With ωB97M-V/SMD//B3LYP-D4 with no outer waters, we obtain for aqueous [Ir(NH3)5(H2O)]³⁺ (octahedral, singlet) a lowest Wiberg bond order from Ir to ammonia of 0.44, a highest Wiberg bond order from Ir to ammonia of 0.53 and a Wiberg bond order from Ir to water of 0.30.
Calculations on aqueous [Ir(NH3)3(H2O)3]³⁺ (octahedral, singlet) with ωB97M-V/SMD//B3LYP-D4 with no outer waters yield a lowest Wiberg bond order from Ir to ammonia of 0.53, a highest Wiberg bond order from Ir to ammonia of 0.54, a lowest Wiberg bond order from Ir to water of 0.30 and a highest Wiberg bond order from Ir to water of 0.31.